Relaxed structures from a DFT study of these cases:
- an S vacancy with added Cl near the interface of amorphous HfO2 on monolayer WS2
- an S vacancy near the interface of amorphous HfO2 on monolayer WS2

They can include metastable forms and reference structures, such as a clean host or a free molecule. Learned potentials proposed many of the starting structures, and made any amorphous part.

A periodic cell (ClH8Hf46O96S31W16, charge -2, net moment 1 μB), relaxed in r2SCAN+rVV10:
198
Lattice="12.6808 0 0 0 10.9819 0 0 0 19.6542" pbc="T T T"
S 4.472 1.142 1.444
S 7.682 1.141 1.423
S 6.069 3.916 1.434
S 10.887 1.16 1.532
S 2.891 3.91 1.504
S 9.283 3.895 1.482
S 12.467 3.889 1.515
S 7.672 6.648 1.477
S 10.867 6.648 1.489
S 1.35 6.666 1.514
S 4.468 6.677 1.536
S 6.09 9.359 1.487
S 9.282 9.405 1.53
S 12.459 9.414 1.525
S 1.425 1.107 1.629
S 2.93 9.497 1.611
W 6.061 0.237 2.957
W 4.494 2.96 2.97
W 7.644 2.976 2.994
W 6.086 5.724 3.039
W 9.255 5.734 3.035
W 12.426 0.226 3.125
W 9.246 0.265 3.051
W 1.359 2.989 3.113
W 10.859 3.002 3.071
W 2.919 5.729 3.084
W 12.448 5.732 3.067
W 1.327 8.467 3.099
W 4.522 8.493 3.098
W 7.67 8.465 3.053
W 10.871 8.473 3.062
W 3.092 0.332 3.25
S 7.579 1.165 4.573
S 10.796 1.181 4.646
S 6.058 3.841 4.573
S 2.987 3.866 4.636
S 9.218 3.898 4.587
S 12.437 3.922 4.642
S 4.528 6.636 4.633
S 7.669 6.632 4.607
S 10.831 6.632 4.608
S 6.101 9.443 4.618
S 9.254 9.385 4.591
S 12.435 9.37 4.648
S 1.322 1.157 4.694
S 1.343 6.63 4.659
S 2.921 9.355 4.679
Cl 4.209 0.885 5.57
H 8.954 10.121 6.67
H 11.296 7.553 6.879
H 8.927 3.461 7.143
O 11.875 10.731 7.266
O 2.511 2.354 7.399
O 11.985 2.634 7.382
H 6.216 5.517 7.41
O 12.12 7.614 7.379
O 9.114 10.783 7.355
Hf 10.663 1.238 7.49
O 6.669 6.362 7.572
O 1.501 4.857 7.656
O 3.606 6.622 7.708
O 5.293 3.93 7.839
O 8.865 2.892 7.931
O 4.314 9.819 7.866
O 1.899 9.856 7.938
Hf 3.106 0.625 8.203
O 5.156 1.162 8.336
Hf 3.514 4.698 8.29
Hf 0.932 2.955 8.433
O 10.981 5.055 8.361
Hf 12.66 9.386 8.41
O 7.544 9.008 8.516
Hf 0.055 5.931 8.577
Hf 3.24 8.269 8.64
Hf 6.578 2.665 8.671
Hf 5.967 10.261 8.861
O 1.267 7.604 9.084
O 7.492 0.737 9.261
O 0.985 1.161 9.278
Hf 7.173 7.066 9.283
O 10.419 0.796 9.416
O 9.101 6.505 9.446
O 10.694 8.915 9.444
Hf 9.08 10.109 9.409
O 7.447 4.509 9.589
Hf 9.582 4.466 9.626
O 5.285 8.124 9.611
O 2.916 3.281 9.71
O 0.541 4.371 9.943
O 3.705 5.6 10.199
O 3.155 0.235 10.254
O 0.435 9.786 10.377
O 5.948 2.614 10.548
O 12.165 6.632 10.48
O 11.109 3.265 10.597
O 3.04 8.361 10.774
O 5.799 10.623 10.799
O 8.428 8.604 10.885
O 8.551 2.728 11.002
Hf 10.196 7.429 10.962
Hf 1.182 0.614 11.172
O 6.489 6.295 11.154
Hf 0.863 8.023 11.195
O 8.87 0.011 11.328
Hf 10.306 1.627 11.304
Hf 4.602 7.037 11.314
Hf 7.101 1.133 11.432
O 10.231 5.41 11.403
Hf 2.954 4.097 11.515
Hf 6.839 4.231 11.585
Hf 12.174 4.76 11.669
Hf 4.021 10.266 11.82
O 1.495 5.513 12.01
O 1.786 2.375 12.135
O 12.041 0.837 12.19
O 11.628 8.349 12.156
O 4.898 4.31 12.344
O 5.199 8.686 12.511
O 2.072 10.329 12.493
Hf 8.258 9.372 12.785
O 4.539 0.699 13.038
O 9.281 7.469 13.021
O 6.872 2.5 13.054
O 8.198 4.75 13.058
O 1.515 7.969 13.054
O 3.755 6.613 13.168
O 7.134 10.951 13.199
O 9.808 1.783 13.294
O 12.298 3.66 13.4
O 9.954 9.916 13.538
O 2.783 4.111 13.735
O 12.185 6.235 13.681
Hf 1.788 6.161 14.024
Hf 11.182 0.454 14.137
Hf 11.059 8.025 14.087
Hf 1.328 2.677 14.166
O 6.026 6.046 14.227
Hf 8.536 3.087 14.307
Hf 8.06 6.364 14.415
Hf 5.027 7.839 14.356
O 7.189 8.395 14.415
Hf 1.61 9.542 14.394
Hf 5.888 0.967 14.454
Hf 4.646 4.563 14.489
O 12.256 9.681 14.561
O 1.728 0.628 14.687
O 3.546 9.163 14.873
O 4.785 2.582 15.15
Hf 11.565 4.859 15.203
O 9.999 6.242 15.162
O 12.447 1.838 15.365
O 0.942 4.654 15.357
O 1.34 7.625 15.401
O 10.189 3.344 15.482
O 7.812 4.605 15.526
O 3.441 5.933 15.51
O 7.517 1.867 15.56
O 5.7 10.368 15.66
O 10.189 0.621 15.81
O 9.943 8.78 15.877
O 2.266 2.681 16.134
O 5.247 7.883 16.391
O 11.985 6.62 16.455
O 7.863 7.006 16.49
O 5.298 4.588 16.608
Hf 7.077 8.965 16.621
Hf 1.285 0.805 16.739
O 1.641 9.757 16.667
Hf 3.897 9.596 16.874
Hf 11.223 2.166 17.059
Hf 4.236 2.547 17.117
Hf 10.167 7.191 17.136
O 8.083 10.607 17.129
O 11.83 4.162 17.184
O 3.348 0.618 17.302
Hf 1.232 4.069 17.326
Hf 0.826 7.816 17.276
O 12.071 0.202 17.414
Hf 7.22 5.144 17.353
Hf 10.258 10.262 17.354
Hf 7.741 1.622 17.537
Hf 3.815 6.084 17.484
O 3.062 8.002 17.822
O 5.797 1.655 17.932
O 1.633 6.012 17.861
O 11.59 8.552 17.946
O 0.55 2.29 18.03
O 7.854 3.504 18.136
O 3.259 4.095 18.057
O 5.648 9.556 18.144
O 9.748 1.336 18.196
O 9.18 5.724 18.237
O 8.928 8.597 18.241
O 5.699 6.155 18.51
H 5.819 10.411 18.567
H 9.547 4.975 18.722
H 5.853 6.786 19.223
H 8.843 8.546 19.203

A periodic cell (ClH8Hf46O96S31W16, charge -2, net moment 1 μB), relaxed in r2SCAN+rVV10:
198
Lattice="12.6808 0 0 0 10.9819 0 0 0 19.6542" pbc="T T T"
S 4.716 1.36 1.385
S 7.909 1.363 1.385
S 11.102 1.37 1.472
S 0.021 4.086 1.498
S 9.483 4.089 1.468
S 1.584 6.842 1.498
S 7.868 6.828 1.461
S 11.082 6.819 1.456
S 0.002 9.595 1.469
S 6.31 9.578 1.458
S 9.502 9.601 1.454
S 1.618 1.327 1.569
S 3.202 4.08 1.613
S 6.198 4.08 1.554
S 4.694 6.898 1.565
S 3.138 9.691 1.564
W 6.314 0.479 2.905
W 9.477 0.458 2.993
W 7.876 3.164 3.002
W 11.074 3.193 3.045
W 9.465 5.93 3.015
W 7.897 8.67 3.011
W 11.086 8.666 3.001
W 12.626 0.415 3.063
W 3.287 0.569 3.146
W 1.563 3.181 3.117
W 12.672 5.926 3.05
W 3.143 5.973 3.116
W 6.304 5.969 3.078
W 1.537 8.66 3.064
W 4.736 8.732 3.083
W 4.701 2.983 3.157
S 9.487 9.585 4.533
S 1.514 1.329 4.646
S 7.845 1.352 4.553
S 11.009 1.357 4.607
S 6.309 4.08 4.619
S 9.45 4.095 4.577
S 12.636 4.113 4.634
S 11.043 6.839 4.563
S 7.913 6.867 4.61
S 3.129 9.63 4.637
S 12.638 9.564 4.597
S 6.335 9.685 4.578
S 3.154 4.121 4.69
S 1.539 6.854 4.663
S 4.745 6.899 4.654
Cl 4.517 1.444 5.263
H 8.91 10.091 6.659
H 11.331 7.476 6.816
H 8.881 3.416 7.143
O 2.394 2.127 7.34
O 11.821 10.678 7.289
O 11.935 2.598 7.407
H 6.205 5.463 7.376
O 12.105 7.545 7.391
O 9.058 10.747 7.352
Hf 10.616 1.197 7.489
O 6.626 6.318 7.563
O 1.479 4.779 7.659
O 3.559 6.614 7.663
O 5.241 3.886 7.821
O 8.821 2.844 7.928
O 4.228 9.806 7.858
O 1.832 9.799 8.005
Hf 3.018 0.555 8.34
O 5.078 1.111 8.329
Hf 3.489 4.71 8.266
Hf 0.91 2.878 8.412
O 10.942 5 8.386
Hf 12.583 9.318 8.431
O 7.477 8.969 8.511
Hf 0.021 5.857 8.591
Hf 6.51 2.612 8.664
Hf 3.182 8.223 8.657
Hf 5.898 10.217 8.865
O 1.226 7.527 9.11
O 7.42 0.684 9.259
O 0.933 1.12 9.341
Hf 7.113 7.032 9.275
O 10.351 0.754 9.414
O 9.033 6.442 9.445
O 10.628 8.862 9.443
Hf 9.016 10.064 9.405
O 2.902 3.215 9.639
O 7.385 4.437 9.586
Hf 9.521 4.408 9.629
O 5.212 8.082 9.601
O 0.532 4.294 9.97
O 3.606 5.578 10.167
O 3.085 0.203 10.345
O 0.368 9.714 10.398
O 5.88 2.556 10.541
O 12.097 6.567 10.475
O 11.05 3.209 10.604
O 2.985 8.311 10.8
O 5.716 10.577 10.803
O 8.359 8.548 10.876
O 8.486 2.669 11.011
Hf 10.126 7.369 10.963
O 6.421 6.24 11.128
Hf 1.094 0.538 11.226
Hf 0.802 7.945 11.211
Hf 10.235 1.573 11.311
Hf 4.535 6.968 11.326
O 8.8 10.937 11.324
Hf 7.031 1.081 11.438
O 10.165 5.351 11.406
Hf 2.839 4.038 11.461
Hf 6.759 4.178 11.576
Hf 12.107 4.702 11.671
Hf 3.96 10.19 11.871
O 1.422 5.489 12.004
O 1.707 2.325 12.127
O 11.959 0.774 12.214
O 11.554 8.278 12.16
O 4.794 4.286 12.29
O 5.168 8.613 12.51
O 2.004 10.257 12.525
Hf 8.176 9.307 12.784
O 8.121 4.694 13.049
O 9.202 7.407 13.016
O 4.466 0.625 13.079
O 6.782 2.453 13.053
O 1.433 7.912 13.075
O 3.679 6.577 13.172
O 7.066 10.898 13.202
O 9.73 1.717 13.3
O 12.23 3.606 13.4
O 9.87 9.849 13.543
O 2.703 4.058 13.707
O 12.113 6.176 13.688
Hf 1.715 6.101 14.03
Hf 10.977 7.963 14.092
Hf 11.095 0.386 14.159
Hf 1.254 2.622 14.171
O 5.951 5.977 14.204
Hf 8.463 3.033 14.301
Hf 7.984 6.301 14.415
Hf 4.962 7.776 14.364
O 7.121 8.33 14.422
Hf 1.534 9.476 14.419
Hf 5.828 0.901 14.48
Hf 4.566 4.496 14.466
O 12.175 9.614 14.57
O 1.647 0.568 14.693
O 3.482 9.107 14.873
O 4.708 2.521 15.137
Hf 11.492 4.8 15.21
O 9.925 6.186 15.161
O 12.368 1.782 15.365
O 0.87 4.589 15.36
O 1.278 7.559 15.418
O 10.114 3.287 15.48
O 7.735 4.542 15.521
O 3.367 5.858 15.501
O 7.46 1.803 15.555
O 5.638 10.295 15.677
O 10.108 0.557 15.83
O 9.856 8.723 15.895
O 2.192 2.623 16.133
O 5.176 7.804 16.393
O 11.911 6.564 16.457
O 7.785 6.933 16.491
O 5.222 4.522 16.589
Hf 7.014 8.892 16.64
Hf 1.216 0.745 16.743
O 1.572 9.695 16.676
Hf 3.832 9.533 16.882
Hf 11.153 2.104 17.066
Hf 4.166 2.494 17.11
Hf 10.092 7.131 17.14
O 11.755 4.103 17.188
O 8.011 10.539 17.152
O 3.281 0.557 17.301
Hf 1.157 4.008 17.333
Hf 0.753 7.755 17.291
O 12.003 0.138 17.412
Hf 7.145 5.074 17.355
Hf 10.185 10.201 17.39
Hf 7.684 1.56 17.535
Hf 3.742 6.017 17.476
O 2.992 7.935 17.821
O 5.738 1.601 17.889
O 1.556 5.951 17.864
O 0.475 2.228 18.03
O 11.513 8.493 17.956
O 7.802 3.442 18.133
O 3.181 4.034 18.058
O 9.691 1.265 18.21
O 9.103 5.668 18.237
O 5.575 9.449 18.158
O 8.838 8.523 18.256
O 5.612 6.051 18.515
H 5.766 10.262 18.647
H 9.469 4.931 18.744
H 8.711 8.374 19.202
H 5.72 6.617 19.292

A periodic cell (ClH8Hf46O96S31W16, charge -2, net moment 1 μB), relaxed in r2SCAN+rVV10:
198
Lattice="12.6808 0 0 0 10.9819 0 0 0 19.6542" pbc="T T T"
S 7.677 1.428 1.273
S 10.854 6.897 1.442
S 1.341 1.43 1.504
S 10.84 1.416 1.549
S 2.921 4.168 1.544
S 6.055 4.18 1.507
S 9.23 4.156 1.526
S 12.431 4.151 1.511
S 1.337 6.908 1.497
S 7.655 6.947 1.465
S 4.475 6.954 1.521
S 2.909 9.688 1.507
S 6.063 9.735 1.524
S 9.287 9.726 1.498
S 12.457 9.669 1.468
S 4.499 1.422 1.581
W 6.271 0.653 3.028
W 7.612 3.112 3.038
W 9.25 6.052 3.029
W 10.896 8.714 3.013
W 7.665 8.775 3.024
W 2.849 0.501 3.095
W 12.466 0.484 3.072
W 9.096 0.624 3.05
W 1.329 3.248 3.104
W 4.488 3.281 3.103
W 10.838 3.263 3.082
W 2.919 6.011 3.088
W 6.089 6.05 3.054
W 12.419 5.999 3.052
W 1.33 8.741 3.053
W 4.464 8.773 3.079
S 9.278 9.683 4.532
S 10.799 1.397 4.62
S 6.112 4.212 4.622
S 9.196 4.182 4.585
S 12.41 4.189 4.641
S 1.322 6.915 4.628
S 4.517 6.942 4.638
S 10.826 6.917 4.601
S 7.676 6.97 4.596
S 2.889 9.648 4.648
S 12.433 9.628 4.599
S 6.101 9.737 4.59
S 1.292 1.423 4.668
S 2.92 4.195 4.671
Cl 4.455 1.444 4.786
S 7.658 1.478 4.813
H 8.966 10.098 6.652
H 11.395 7.433 6.81
H 8.956 3.375 7.145
O 2.49 2.04 7.282
O 11.912 10.67 7.312
O 12.03 2.571 7.4
H 6.279 5.419 7.388
O 12.171 7.507 7.385
O 9.157 10.711 7.376
Hf 10.692 1.182 7.496
O 1.576 4.744 7.646
O 6.679 6.283 7.576
O 3.629 6.597 7.663
O 5.313 3.848 7.814
O 8.915 2.825 7.948
O 4.294 9.772 7.853
O 1.899 9.758 8.014
O 5.154 1.074 8.287
Hf 3.581 4.702 8.28
Hf 3.087 0.506 8.354
Hf 1.021 2.839 8.376
O 11.009 4.975 8.376
Hf 12.642 9.277 8.431
O 7.546 8.941 8.51
Hf 0.095 5.813 8.582
Hf 6.586 2.572 8.662
Hf 3.246 8.196 8.667
Hf 5.97 10.184 8.864
O 1.295 7.485 9.109
O 7.485 0.651 9.261
O 1.039 1.096 9.334
Hf 7.186 7.004 9.28
O 10.42 0.727 9.424
O 9.103 6.414 9.442
O 10.702 8.831 9.445
Hf 9.09 10.036 9.408
O 2.978 3.185 9.618
O 7.453 4.404 9.586
Hf 9.589 4.38 9.618
O 5.284 8.056 9.603
O 0.595 4.246 9.944
O 3.689 5.545 10.174
O 3.167 0.174 10.359
O 0.441 9.682 10.395
O 5.946 2.519 10.538
O 12.166 6.528 10.466
O 11.108 3.18 10.599
O 3.053 8.279 10.802
O 5.784 10.545 10.803
O 8.43 8.515 10.877
O 8.542 2.636 11.018
Hf 10.197 7.335 10.965
O 6.494 6.208 11.132
Hf 1.163 0.507 11.222
Hf 0.868 7.908 11.208
Hf 10.293 1.548 11.317
Hf 4.611 6.948 11.328
O 8.861 10.908 11.329
Hf 7.092 1.047 11.448
O 10.234 5.32 11.405
Hf 2.917 4 11.458
Hf 6.836 4.143 11.58
Hf 12.177 4.664 11.655
Hf 4.034 10.167 11.889
O 1.495 5.45 11.989
O 1.781 2.295 12.119
O 12.028 0.75 12.208
O 11.626 8.243 12.157
O 4.868 4.243 12.294
O 5.24 8.584 12.513
O 2.075 10.235 12.527
Hf 8.247 9.276 12.785
O 9.272 7.376 13.017
O 4.55 0.604 13.087
O 6.854 2.417 13.067
O 8.19 4.656 13.06
O 1.507 7.885 13.068
O 3.749 6.543 13.165
O 7.136 10.865 13.217
O 9.794 1.688 13.307
O 12.301 3.579 13.39
O 9.944 9.817 13.539
O 2.771 4.03 13.701
O 12.186 6.151 13.682
Hf 1.784 6.073 14.021
Hf 11.047 7.933 14.097
Hf 11.167 0.358 14.153
Hf 1.321 2.595 14.166
O 6.021 5.944 14.203
Hf 8.523 2.994 14.331
Hf 8.054 6.271 14.416
Hf 5.027 7.739 14.366
O 7.185 8.301 14.421
Hf 1.606 9.448 14.418
Hf 5.909 0.88 14.498
Hf 4.634 4.466 14.465
O 12.247 9.584 14.569
O 1.712 0.543 14.689
O 3.561 9.094 14.868
O 4.78 2.499 15.142
Hf 11.559 4.779 15.2
O 9.993 6.16 15.163
O 12.434 1.761 15.36
O 0.938 4.568 15.351
O 1.36 7.532 15.411
O 10.187 3.264 15.476
O 7.804 4.521 15.531
O 3.438 5.834 15.495
O 7.518 1.781 15.604
O 5.705 10.286 15.71
O 10.181 0.529 15.822
O 9.921 8.696 15.896
O 2.255 2.602 16.127
O 11.981 6.553 16.439
O 5.245 7.779 16.381
O 7.859 6.914 16.496
O 5.286 4.504 16.601
Hf 7.091 8.87 16.642
Hf 1.279 0.725 16.738
O 1.643 9.674 16.667
Hf 3.911 9.518 16.881
Hf 11.213 2.088 17.06
Hf 4.224 2.48 17.113
Hf 10.165 7.11 17.149
O 11.821 4.091 17.178
O 8.079 10.521 17.154
O 3.341 0.534 17.305
Hf 1.221 3.993 17.323
Hf 0.824 7.736 17.283
O 12.071 0.122 17.412
Hf 7.208 5.061 17.36
Hf 10.25 10.185 17.383
Hf 3.81 6.002 17.474
Hf 7.718 1.529 17.611
O 3.062 7.92 17.815
O 5.766 1.606 17.939
O 1.623 5.933 17.866
O 0.539 2.216 18.023
O 11.592 8.471 17.951
O 7.861 3.427 18.134
O 3.243 4.017 18.058
O 9.755 1.25 18.201
O 5.662 9.351 18.173
O 9.157 5.659 18.252
O 8.931 8.512 18.264
O 5.675 6.061 18.52
H 9.507 4.938 18.792
H 5.866 10.058 18.802
H 5.828 6.731 19.198
H 8.823 8.439 19.222

A periodic cell (ClH8Hf46O96S31W16, net moment 1 μB), relaxed in r2SCAN+rVV10:
198
Lattice="12.6808 0 0 0 10.9819 0 0 0 19.6542" pbc="T T T"
S 1.347 1.377 1.545
S 7.636 1.379 1.525
S 10.848 1.397 1.541
S 9.264 4.117 1.51
S 12.44 4.12 1.516
S 2.88 4.164 1.499
S 6.102 4.17 1.46
S 1.331 6.895 1.496
S 4.478 6.924 1.53
S 7.666 6.901 1.481
S 10.848 6.874 1.474
S 12.444 9.648 1.49
S 2.919 9.668 1.533
S 9.258 9.662 1.514
S 4.484 1.396 1.592
S 6.076 9.67 1.551
W 4.51 3.305 2.993
W 9.25 5.973 3.04
W 10.858 8.708 3.037
W 2.897 0.468 3.142
W 6.079 0.474 3.138
W 9.242 0.489 3.085
W 12.43 0.467 3.095
W 1.34 3.216 3.102
W 7.651 3.231 3.06
W 10.848 3.234 3.092
W 2.905 5.98 3.076
W 6.09 5.984 3.05
W 12.432 5.969 3.057
W 1.33 8.71 3.068
W 4.498 8.734 3.104
W 7.667 8.711 3.066
S 2.953 4.137 4.638
S 6.072 4.15 4.614
S 9.24 4.156 4.625
S 12.433 4.16 4.646
S 1.325 6.879 4.639
S 4.509 6.882 4.636
S 7.676 6.88 4.617
S 10.828 6.878 4.595
S 9.271 9.601 4.592
S 12.425 9.598 4.619
S 1.296 1.387 4.671
S 7.672 1.419 4.662
S 10.822 1.393 4.651
S 2.89 9.595 4.67
S 6.109 9.601 4.673
Cl 4.49 1.216 4.906
H 9.009 10.1 6.708
H 11.229 7.426 7.014
O 2.481 2.026 7.237
H 9.004 3.405 7.176
O 12.049 2.571 7.348
O 11.88 10.653 7.287
H 6.284 5.425 7.428
O 12.114 7.504 7.39
O 9.13 10.785 7.375
Hf 10.709 1.193 7.573
O 1.582 4.757 7.624
O 6.693 6.298 7.562
O 3.629 6.618 7.634
O 5.316 3.867 7.793
O 4.293 9.783 7.841
O 8.931 2.807 7.94
O 1.892 9.767 7.985
Hf 3.084 0.51 8.342
O 5.157 1.085 8.272
Hf 3.586 4.726 8.277
Hf 1.033 2.848 8.354
O 11 4.975 8.365
Hf 12.637 9.279 8.43
O 7.55 8.964 8.495
Hf 0.092 5.811 8.585
Hf 6.577 2.587 8.676
Hf 3.243 8.208 8.658
Hf 5.965 10.198 8.868
O 1.286 7.5 9.08
O 7.484 0.671 9.27
O 1.028 1.107 9.315
Hf 7.187 7.028 9.277
O 9.1 6.424 9.441
O 10.688 8.838 9.431
Hf 9.082 10.05 9.429
O 10.455 0.712 9.468
O 2.973 3.191 9.589
O 7.455 4.404 9.575
Hf 9.589 4.393 9.632
O 5.283 8.073 9.595
O 0.589 4.251 9.926
O 3.686 5.554 10.161
O 3.154 0.176 10.344
O 0.432 9.691 10.382
O 5.931 2.537 10.539
O 12.17 6.537 10.463
O 11.109 3.185 10.599
O 3.045 8.281 10.791
O 5.775 10.563 10.802
O 8.424 8.531 10.871
O 8.542 2.652 11.03
Hf 10.196 7.345 10.964
O 6.491 6.221 11.117
Hf 1.152 0.517 11.212
Hf 0.868 7.921 11.2
Hf 10.295 1.565 11.347
Hf 4.606 6.954 11.326
O 8.861 10.923 11.338
Hf 7.087 1.063 11.449
Hf 2.917 3.995 11.447
O 10.238 5.33 11.404
Hf 6.83 4.161 11.575
Hf 12.183 4.669 11.656
Hf 4.023 10.175 11.88
O 1.502 5.444 11.979
O 1.776 2.303 12.106
O 12.03 0.757 12.227
O 11.624 8.256 12.152
O 4.863 4.269 12.285
O 5.233 8.593 12.506
O 2.061 10.24 12.514
Hf 8.248 9.292 12.785
O 9.269 7.39 13.012
O 4.527 0.621 13.074
O 6.841 2.439 13.06
O 8.185 4.679 13.054
O 1.499 7.886 13.061
O 3.748 6.555 13.169
O 7.125 10.877 13.207
O 9.795 1.696 13.326
O 12.295 3.577 13.389
O 9.943 9.828 13.549
O 2.775 4.027 13.694
O 12.184 6.15 13.669
Hf 1.784 6.073 14.012
Hf 11.051 7.938 14.086
Hf 11.17 0.36 14.169
Hf 1.323 2.596 14.161
O 6.018 5.956 14.212
Hf 8.527 3.022 14.306
Hf 8.051 6.287 14.415
Hf 5.026 7.753 14.359
O 7.184 8.319 14.421
Hf 1.603 9.452 14.409
Hf 5.889 0.892 14.472
Hf 4.634 4.472 14.459
O 12.244 9.584 14.584
O 1.709 0.546 14.69
O 3.559 9.105 14.86
O 4.784 2.511 15.152
Hf 11.56 4.781 15.192
O 9.991 6.17 15.156
O 0.938 4.565 15.343
O 12.437 1.766 15.375
O 1.377 7.534 15.405
O 10.179 3.274 15.487
O 7.808 4.532 15.535
O 3.434 5.822 15.498
O 7.517 1.794 15.561
O 5.709 10.303 15.698
O 10.174 0.543 15.842
O 9.91 8.715 15.906
O 2.265 2.601 16.13
O 11.983 6.565 16.418
O 5.245 7.799 16.387
O 7.851 6.931 16.499
O 5.29 4.508 16.623
Hf 7.087 8.894 16.614
Hf 1.281 0.728 16.741
O 1.644 9.677 16.669
Hf 3.9 9.517 16.872
Hf 11.216 2.098 17.065
Hf 4.235 2.471 17.118
Hf 10.166 7.113 17.13
O 11.825 4.1 17.183
O 8.075 10.529 17.197
O 3.344 0.539 17.321
Hf 1.227 3.993 17.314
Hf 0.827 7.736 17.269
O 12.067 0.131 17.437
Hf 7.198 5.074 17.353
Hf 10.254 10.185 17.387
Hf 7.742 1.561 17.529
Hf 3.807 5.997 17.467
O 3.068 7.921 17.829
O 5.798 1.583 17.949
O 1.625 5.931 17.871
O 0.546 2.224 18.038
O 11.598 8.465 17.96
O 3.251 4.007 18.072
O 9.742 1.284 18.225
O 7.831 3.443 18.169
O 5.657 9.425 18.173
O 9.168 5.665 18.256
O 8.945 8.507 18.281
O 5.673 6.109 18.535
H 5.853 10.286 18.573
H 9.543 4.874 18.662
H 5.832 6.927 19.022
H 8.818 8.316 19.215
